We ran r2SCAN + spin-orbit coupling + Boltzmann transport with a constant mean free path on hexagonal P4Rh6Sc in P-6 (geometry optimized at the r²SCAN level) (remark: the same calculation in r2SCAN missed its lab check; so anisotropic that a polycrystal's value can lie far from the mean) and found that its n_H(295 K) from the magnitude of the mean Hall coefficient is 1.33 ×10²² cm⁻³ and its 295 K Hall mobility per nm of MFP is 1.44 cm²/(V s).
We ran LAK + Boltzmann transport with a constant mean free path on tetragonal Al3AuLa in I4mm (geometry optimized at the r²SCAN level) (remark: the same calculation in r2SCAN missed its lab check) and found that its n_H(295 K) from the magnitude of the mean Hall coefficient is 1.66 ×10²² cm⁻³ and its 295 K Hall mobility per nm of MFP is 1.66 cm²/(V s).
We ran PBEsol + Boltzmann transport with a constant mean free path on tetragonal Ag2Y in I4/mmm (geometry optimized at the r²SCAN level) (remark: the same calculation in r2SCAN missed its lab check) and found that its n_H(295 K) from the magnitude of the mean Hall coefficient is 4.91 ×10²² cm⁻³ and its 295 K Hall mobility per nm of MFP is 0.789 cm²/(V s).
When orthorhombic Al2Fe3Si4 in Cmcm (r²SCAN geometry, a < c < b setting) is calculated with r2SCAN + Boltzmann transport with a constant mean free path (remark: this method missed its lab check; so anisotropic that a polycrystal's value can lie far from the mean; numerically unsure, as it hardly conducts in one direction), the n_H(295 K) from the magnitude of the mean Hall coefficient is 0.226 ×10²² cm⁻³.
We ran r2SCAN + spin-orbit coupling + Boltzmann transport with a constant mean free path on tetragonal CdPPt5 in P4/mmm (geometry optimized at the r²SCAN level) (remark: the same calculation in r2SCAN missed its lab check) and found that its n_H(295 K) from the magnitude of the mean Hall coefficient is 1.29 ×10²² cm⁻³ and its 295 K Hall mobility per nm of MFP is 2.79 cm²/(V s).
We ran r2SCAN + spin-orbit coupling + Boltzmann transport with a constant mean free path on 1T-PtTe2 (geometry optimized at the r²SCAN level) (remark: the same calculation in r2SCAN missed its lab check; without dispersion, so weakly bound layers or chains may lie too far apart) and found that its n_H(295 K) from the magnitude of the mean Hall coefficient is 0.625 ×10²² cm⁻³ and its 295 K Hall mobility per nm of MFP is 4.17 cm²/(V s).
When Au (geometry optimized at the r²SCAN level) is calculated with HSE06 + Boltzmann transport with a constant mean free path (remark: the same calculation in r2SCAN missed its lab check), the n_H(295 K) from the magnitude of the mean Hall coefficient is 9.42 ×10²² cm⁻³ and the 295 K Hall mobility per nm of MFP is 0.773 cm²/(V s).
When orthorhombic CaIn4Pd in Cmcm (r²SCAN geometry, a < c < b setting) is calculated with r2SCAN + spin-orbit coupling + Boltzmann transport with a constant mean free path (remark: the same calculation in r2SCAN missed its lab check), the n_H(295 K) from the magnitude of the mean Hall coefficient is 3.31 ×10²² cm⁻³ and the 295 K Hall mobility per nm of MFP is 1.13 cm²/(V s).
When monoclinic BaCuN in C2/c (structure optimized with r2SCAN, axes chosen so that a > c > b) is calculated with r2SCAN + spin-orbit coupling + Boltzmann transport with a constant mean free path (remark: the same calculation in r2SCAN missed its lab check; its Fermi surface is small, so slight doping could change this greatly; it has a gap, or nearly one, in some functional, so may be no metal; so anisotropic that a polycrystal's value can lie far from the mean), the n_H(295 K) from the magnitude of the mean Hall coefficient is 0.0142 ×10²² cm⁻³ and the 295 K Hall mobility per nm of MFP is 3.61 cm²/(V s).
When tetragonal LuPt2Si2 in I4/mmm (geometry optimized at the r²SCAN level) is calculated with HSE06 + Boltzmann transport with a constant mean free path (remark: the same calculation in r2SCAN missed its lab check), the n_H(295 K) from the magnitude of the mean Hall coefficient is 4.03 ×10²² cm⁻³ and the 295 K Hall mobility per nm of MFP is 1.37 cm²/(V s).
We ran r2SCAN + Boltzmann transport with a constant mean free path on B2 MgTl in Pm-3m (geometry optimized at the r²SCAN level) (remark: this method missed its lab check; the bands' parts of the mean Hall coefficient nearly cancel, so unequal scattering could change even its sign) and found that its n_H(295 K) from the magnitude of the mean Hall coefficient is 12.4 ×10²² cm⁻³ and its 295 K Hall mobility per nm of MFP is 0.572 cm²/(V s).
When monoclinic BaIr2Si2 in P2_1/c (structure optimized with r2SCAN, axes chosen so that a > c > b) is calculated with r2SCAN + spin-orbit coupling + Boltzmann transport with a constant mean free path (remark: the same calculation in r2SCAN missed its lab check; so anisotropic that a polycrystal's value can lie far from the mean), the n_H(295 K) from the magnitude of the mean Hall coefficient is 1.51 ×10²² cm⁻³ and the 295 K Hall mobility per nm of MFP is 1.04 cm²/(V s).
When orthorhombic Cu2Lu in Imma (structure optimized with r2SCAN, axes chosen so that c > b > a) is calculated with r2SCAN + spin-orbit coupling + Boltzmann transport with a constant mean free path (remark: the same calculation in r2SCAN missed its lab check), the n_H(295 K) from the magnitude of the mean Hall coefficient is 15.6 ×10²² cm⁻³ and the 295 K Hall mobility per nm of MFP is 0.335 cm²/(V s).
We ran r2SCAN + Boltzmann transport with a constant mean free path on tetragonal Ga3Nb5 in I4/mcm (geometry optimized at the r²SCAN level) (remark: this method missed its lab check; may not be converged; the bands' parts of the mean Hall coefficient nearly cancel, so unequal scattering could change even its sign; so anisotropic that a polycrystal's value can lie far from the mean) and found that its n_H(295 K) from the magnitude of the mean Hall coefficient is 11.8 ×10²² cm⁻³ and its 295 K Hall mobility per nm of MFP is 0.241 cm²/(V s).
When L21 InPt2Sc (geometry optimized at the r²SCAN level) is calculated with r2SCAN + spin-orbit coupling + Boltzmann transport with a constant mean free path (remark: the same calculation in r2SCAN missed its lab check; the lattice has imaginary phonons at 295 K in one or more functionals), the n_H(295 K) from the magnitude of the mean Hall coefficient is 29.2 ×10²² cm⁻³ and the 295 K Hall mobility per nm of MFP is 0.211 cm²/(V s).
We ran HSE06 + Boltzmann transport with a constant mean free path on orthorhombic Ni3Si5Y2 in Ibam (r2SCAN-relaxed structure, c < a < b) (remark: the same calculation in r2SCAN missed its lab check) and found that its n_H(295 K) from the magnitude of the mean Hall coefficient is 0.776 ×10²² cm⁻³ and its 295 K Hall mobility per nm of MFP is 3.40 cm²/(V s).